First-principles data

hexagonal GaP (space group P63mc, No. 186), constrained to the InP lattice / DFT-LDA / lowest zone-center optical phonon frequency (negative if imaginary) 85.43 cm-1
cubic Li2O (space group Pn-3m, No. 224) / MACE-MPA-0 (machine-learned potential) / lowest zone-center optical phonon frequency (negative if imaginary) -46.69 cm-1
rhombohedral K2ClBr (space group R-3m, No. 166), -1.5% axial strain in the [11-20] direction / SevenNet-l3i5+D3(BJ) (machine-learned potential) / lowest zone-center optical phonon frequency (negative if imaginary) 84.32 cm-1
RuSi2 (space group Fm-3m), on the lattice of CoSi2 / DFT-LDA / lowest zone-center optical phonon frequency (negative if imaginary) 403.9 cm-1
cubic ZrN, under biaxial strain of -1.5% in the (001) plane / r2SCAN meta-GGA / lowest zone-center optical phonon frequency (negative if imaginary) 470.3 cm-1
tetragonal In2PAs (space group P-4m2, No. 115), under biaxial strain of -0.8% in the (110) plane / GGA-PBEsol / lowest zone-center optical phonon frequency (negative if imaginary) 54.28 cm-1
chalcopyrite MgSiN2, uniaxial strain ∥ [110]: +3%, transverse dimensions constant / PET-OMAD-S+D3(BJ) (machine-learned potential) / lowest zone-center optical phonon frequency (negative if imaginary) 275.4 cm-1
rhombohedral Ag6InAuS4 (space group R-3, No. 148) / PET-OMAD-S (machine-learned potential) / lowest zone-center optical phonon frequency (negative if imaginary) 19.22 cm-1
monoclinic In5P4As (space group Cm, No. 8) / GFN1-xTB (tight binding) / lowest zone-center optical phonon frequency (negative if imaginary) 36.69 cm-1
cubic LiZnN (space group F-43m, No. 216), under biaxial strain of +0.8% in the (110) plane / CHGNet 0.3.0 (machine-learned potential) / lowest zone-center optical phonon frequency (negative if imaginary) 251.9 cm-1
Heusler VCo2Al / MACE-MPA-0 (machine-learned potential) / lowest zone-center optical phonon frequency (negative if imaginary) 195.2 cm-1
monoclinic AlCl3 (space group C2/m, No. 12), under biaxial strain of +2% in the (001) plane / PBE+D3(BJ) / lowest zone-center optical phonon frequency (negative if imaginary) 109.0 cm-1 / direction-averaged optical dielectric constant 3.065
cubic spinel ZnAl2S4 / vdW-DF-cx / lowest zone-center optical phonon frequency (negative if imaginary) 112.6 cm-1
L10 TiGa, under biaxial strain of +0.8% in the (001) plane / SevenNet-0 (machine-learned potential) / lowest zone-center optical phonon frequency (negative if imaginary) 163.8 cm-1
monoclinic Al3GaO6 (space group Cm, No. 8), +4.5% (010) biaxial strain, out-of-plane dimension fixed / PET-OMAD-S (machine-learned potential) / lowest zone-center optical phonon frequency (negative if imaginary) 143.9 cm-1
chalcopyrite CuInSe2, uniaxial strain ∥ [001]: -3%, transverse dimensions constant / GGA-PBE / lowest zone-center optical phonon frequency (negative if imaginary) 52.97 cm-1
tetragonal Lu2ScAlO6 (space group P4/mmm, No. 123) / GGA-PBEsol / lowest zone-center optical phonon frequency (negative if imaginary) -330.0 cm-1
In3GaPSb3 (space group Pmm2) / PET-MAD-S 1.6 (machine-learned potential) / lowest zone-center optical phonon frequency (negative if imaginary) 37.48 cm-1
monoclinic PtPdSi2 (space group P21/m, No. 11), under biaxial strain of -2% in the (010) plane / GGA-PBEsol / lowest zone-center optical phonon frequency (negative if imaginary) 61.11 cm-1
monoclinic Pd4SiGe3 (space group Pm, No. 6) / PET-OMat-S (machine-learned potential) / lowest zone-center optical phonon frequency (negative if imaginary) 83.19 cm-1
rhombohedral Zr3Ta2Nb2N7 (space group R3m, No. 160) / PET-OMAD-S (machine-learned potential) / lowest zone-center optical phonon frequency (negative if imaginary) 68.84 cm-1
rhombohedral YTlO3 (space group R32, No. 155) / GGA-PBEsol / lowest zone-center optical phonon frequency (negative if imaginary) 101.4 cm-1
orthorhombic Pb2TiSnO6 (space group Pmm2, No. 25) / SevenNet-0 (machine-learned potential) / lowest zone-center optical phonon frequency (negative if imaginary) -27.55 cm-1
orthorhombic ScInAlN3 (space group Imm2, No. 44) / PET-OMat-S+D3(BJ) (machine-learned potential) / lowest zone-center optical phonon frequency (negative if imaginary) -124.9 cm-1